* the reaction MoBr2* → MoBr* + Br* on Si-terminated tetragonal MoSi2(112) precovered with 12.1 O per nm², 1.24 nm² cell: r2SCAN+rVV10//rev-vdW-DF2 (remark: this method puts whole depositions too far uphill; the surface itself rearranges; a bond is so stretched that an adsorbate may be little more than its pieces; the layer rearranges into a higher form than its reference, and a lower one may exist; the layer has a lower arrangement that the search missed; may include a further rebuilding of the surface; the products may have a lower form, or attract) reaction energy (each species adsorbed separately) -0.13 eV
* SiI4 adsorbed on Si-terminated ZrSi2(021) (axes c < a < b): r2SCAN+rVV10//rev-vdW-DF2 (remark: the same calculation in rev-vdW-DF2 missed its lab check; some starts fell apart, so it may be short-lived) adsorption energy (negative if bound) -1.50 eV, formation energy (against HI(g), SiH4(g) and H2(g)) -4.26 eV
* bare copper(111), reaction Hf(NMe2)4 → C8H23HfN4* + H* (by C-H scission; Hf(NMe2)4 = tetrakis(dimethylamido)hafnium) at a full inhibitor layer of acetylacetone (enol) (bound by Hacac → C5H7O2* + ½ H2; 2.7 per nm²), less one molecule per cell,, in-plane cell area 1.48 nm², pressure of the gas 10 Pa: transition-state theory on rev-vdW-DF2//r2SCAN+rVV10 (remark: not checked against measurements; the inhibitors move aside, over an unknown barrier; with estimated vibrations) log10 of the rate constant of the reaction from the adsorbed state in s⁻¹ (250 °C) 4.5
* amorphous phase of In-Ga-Zn-O with 4:1:1 cation stoichiometry, Ga atom (with a share of the trapped electrons; neighbours O at 1.85, 1.87 and 1.90 Å; nearest metal In at 2.79 Å; 1.66 Å from the defect) at an O vacancy holding one H (charge -1; as H on metal; the missing O was bonded to 4 In; nearest metals Ga at 1.7 Å, In at 1.7 Å, In at 1.8 Å, In at 3.2 Å and Zn at 3.6 Å): HSE06 ΔSCF on r2SCAN geometries (remark: not checked against measurements; a learned potential made the glass; it may ionize in a larger cell; metals trap two of the electrons, and in HSE06 such forms are almost never as stable as charge +1; without the cell's charged background, about 0.2 eV higher per unit of positive charge) core-level Ga 2p binding-energy shift (relative to its element's mean in the defect-free film) -0.68 eV
* cubic GaSb, magnesium substituting for gallium, charge -1, defect conc. 1E20 cm-3, w/o free-carrier scattering: r2SCAN + T-matrix and Boltzmann transport (remark: this method missed its lab check on dopants that give free carriers) lattice thermal conductivity at 300 K (with only the defect's mass change) 32.8 W/(m K)
* gas-phase dissociative electron attachment e⁻ + WF5(NEt2) → WF4(NEt2) + F⁻: B2GP-PLYP-D3(BJ)//ωB97X-D3(BJ) (remark: not checked against measurements) thermochemical threshold energy at 0 K 1.17 eV
* B- and P-doped silica glass with B:P:Si = 3:2:14 (simulated as Si28B6P4O75), reaction B-O + H2O → B-OH + H-O of one molecule with one B-O bond, one site selected for a low-lying product, d(B–O) = 1.36 Å, ∠B–O–Si = 149°, attacked B with 3 O neighbors, leaving O with 1 B and 1 Si: r2SCAN+rVV10 (remark: this method missed its lab check on reaction energies; the glass is a bond-switching model; other bonds change too) free energy of reaction (each gas at 1 bar, 25 °C) -0.37 eV, free energy of reaction (each gas at 1 bar, 400 °C) 0.21 eV, free energy of reaction (each gas at 1 bar, 900 °C) 0.94 eV
* gaseous CF3CH=CF2⁺, doublet, cation of: 1,1,3,3,3-pentafluoropropene: ωB97X-D3(BJ) shortest C-F bond length 1.259 Å, longest C-F bond length 1.330 Å, shortest C-C bond length 1.417 Å, longest C-C bond length 1.532 Å, C-H bond length 1.087 Å
* monoclinic HfZrO4 (P2_1), tantalum substituting for hafnium, alloy with ordered site occupancies: HSE06 (remark: this method missed its lab check) highest stable charge 1 e, lowest stable charge -3 e
* monoclinic SrPd2Bi2 (P2_1/m), r²SCAN geometry, b < a < c setting: PBEsol (remark: without dispersion, so weakly bound layers or chains may lie too far apart) mean Fermi velocity 5.84 ×10⁵ m/s
* underdense amorphous InGaZnO4 of density 5.24 g/cm³, O atom (bonded to 1 In and 2 Ga; 2.84 Å from the defect) at an O vacancy (charge 0; the missing O was bonded to 2 Ga and 2 Zn; nearest metals Ga at 1.5 Å, Ga at 1.6 Å, Zn at 2.5 Å, Zn at 3.3 Å and Zn at 3.6 Å): HSE06 on r2SCAN geometries (remark: such values missed their lab check; a learned potential made the glass) quadrupole coupling C_Q of ¹⁷O 5.01 MHz
* isolated F⁰–Sc⁰ atom pair, lowest-lying state found, taken as positive with the positive pole at Sc: scalar-relativistic r2SCAN dipole moment (0.9 Å apart) -2.43 D, dipole moment (1 Å apart) -2.56 D, dipole moment (1.1 Å apart) -2.67 D, dipole moment (1.2 Å apart) -2.09 D, dipole moment (1.3 Å apart) -1.43 D, dipole moment (1.4 Å apart) -0.77 D
* polar orthorhombic (Pca21) HfO2 with Te on 6.25% of the cation sites, zero stress, single Hf30Te2O64 SQS, lowest-energy unconstrained switching path found, 32 f.u. reversed: HSE06 on r2SCAN+rVV10 geometries (remark: not checked against measurements) switching barrier 62.6 meV per formula unit
* P6_3mc ZnO with a substitutional Ga_Zn concentration of 8.8×10²⁰ cm⁻³ (2.08% of Zn sites), neutral dopants on a regular lattice, r2SCAN cell of the dopant-free crystal, SOC off: r2SCAN (remark: not checked against measurements) Fermi level above the conduction band edge 1.061 eV
* HfF4 adsorbed on hydroxylated α-Al2O3(0001), with 15.3 bridging OH per nm², coverage 0.73 per nm², intact: rev-vdW-DF2//r2SCAN+rVV10 (remark: not checked against measurements) adsorption energy (negative if bound) -2.07 eV
* charge-compensated Gd-doped tetragonal ZrO2 (P42/nmc) with Gd on 12.5% of cation sites and vacancies on 3.12% of O sites, zero external stress, random alloy modelled by one Zr28Gd4O62 SQS: r2SCAN+rVV10 (remark: not checked against measurements; the cell is held, and may deform if free) mean optical permittivity 4.97
* the reaction Ni(CH3N(CH3)CH2C(CH3)O)(dmap)* → Ni(dmap)* + CH3N(CH3)CH2C(CH3)O* on Ni-terminated δ-Ni2Si(100) (axes b < a < c), dmap: 1-dimethylamino-2-propoxide: harmonic transition-state theory on optB88-vdW//rev-vdW-DF2 (remark: the same calculation in rev-vdW-DF2 missed its lab check on barriers; the surface itself rearranges; the barrier may be too low, as DFT didn't follow the whole path; the barrier may be far too high, as the path may not begin at the reactant's lowest pose) log10 of the forward rate constant in s⁻¹ (200 °C) 9.3, log10 of the forward rate constant in s⁻¹ (300 °C) 10.0, log10 of the forward rate constant in s⁻¹ (400 °C) 10.4, log10 of the backward rate constant in s⁻¹ (300 °C, per site at unit coverages) 3.8
* an isolated pair of neutral Ne and Ge atoms, lowest electronic state found, head-on collision, by centre-of-mass energy: scalar-relativistic MP2 (remark: not checked against measurements) distance of closest approach (at 3000 eV) 0.2819 Å
* rock-salt MgO, boron substituting for magnesium, charge +1, atom: Mg with 6 O at 2.00 to 2.17 Å and 1 B at 2.44 Å, 2.4 Å from the defect: HSE06 ΔSCF on r2SCAN geometries (remark: such values missed their lab check, which had only other elements; the frozen core may make Mg's shifts 10 to 20% too large) core-level Mg 2p binding-energy shift (relative to the perfect crystal) 0.78 eV
* dissociation of adsorbed SiH2I into SiH2* and I* on Si-terminated C54 TiSi2(111): r2SCAN+rVV10//rev-vdW-DF2 (remark: not checked against measurements) reaction energy (each species adsorbed separately) -0.23 eV
* Ti at the Σ11 (113)[1-10] symmetric tilt grain boundary in bcc Mo, 1 solute atom per 0.99 nm²: r2SCAN (remark: this method missed its lab check) segregation energy from a substitutional site in bulk Mo (negative if bound) (most stable site) -0.28 eV
* reaction NbH3Cp2(g) + Si2Cl6(g) + 5/2 H2(g) → NbSi2(s) + 2 CpH(g) + 6 HCl(g): r2SCAN+rVV10//rev-vdW-DF2 (remark: this method missed its lab check, putting depositions too far uphill) electronic reaction energy 4.36 eV, reaction free energy with each gas at 1 bar (200 °C) 1.83 eV, reaction free energy with each gas at 1 bar (300 °C) 1.30 eV, reaction free energy with each gas at 1 bar (400 °C) 0.77 eV
* α-GaN, oxygen substituting for nitrogen, lowest formation energy configuration for each q: HSE06 (remark: not checked against measurements) change in formation energy at a hydrostatic volume change of -1.5% (charge +1, Fermi level at the valence band top) 12 meV, change in formation energy at a hydrostatic volume change of +1.5% (charge +1, Fermi level at the valence band top) -12 meV, change in formation energy at -2% biaxial strain in the (001) plane (charge +1, Fermi level at the valence band top) 93 meV, change in formation energy at +2% biaxial strain in the (001) plane (charge +1, Fermi level at the valence band top) 38 meV, change in formation energy at -1% strain under uniaxial stress along [100] (charge +1, Fermi level at the valence band top) 53 meV, change in formation energy at +1% strain under uniaxial stress along [100] (charge +1, Fermi level at the valence band top) 19 meV
* B on N's site beside a vacancy of N in free-standing monolayer h-BN: rev-vdW-DF2 (remark: depends on the cell's size; not checked against measurements) formation energy when neutral (from α-B and N2 gas) 12.65 eV, formation energy when neutral (B-rich) 7.55 eV, formation energy when neutral (N-rich) 15.20 eV